## Si dangling bond (backed by three O) near the interface of SiO2 on Si(001) under 1.5% biaxial tension, 3.6 Å deep in amorphous SiO2 measured from interface 2, Fermi level at the VBM of Si, H2 molecules as reservoir
r2SCAN meta-GGA results
remark: one site in one model; a lower electronic state wasn't relaxed; not checked against measurements
E_form(q = -1) with respect to the H-passivated site: 3.15 eV